In2 La1 Pd1 Rh1 (P4/nmm, No. 129); r²SCAN; field gradient Vzz (La) 0.13 ×10²¹ V/m²; field gradient's asymmetry (La) 0.00; quadrupole coupling size (La) 0.668 MHz; highest NQR line (La) 0.143 MHz; field gradient Vzz (Pd) -1.12 ×10²¹ V/m²; field gradient's asymmetry (Pd) 0.00
Fe1 Mg1 Y1 (C2/m, No. 12); r²SCAN; resistivity times mean free path along worst axis 29.1 ×10⁻¹⁶ Ω m²; spin polarisation of current 27 %
HfZr2Se6 (P-3m1); r2SCAN+rVV10 shifted to the HSE06 gap; refractive index at long wavelengths 3.17; electronic permittivity 10.1; refractive index at 589 nm 4.39; birefringence at long wavelengths 0.504; birefringence at 589 nm 0.841; onset of direct absorption at 1 per μm 1.86 eV
Ag1 Cs2 F8 (C2/m, No. 12); r²SCAN; magnetisation 0.054 T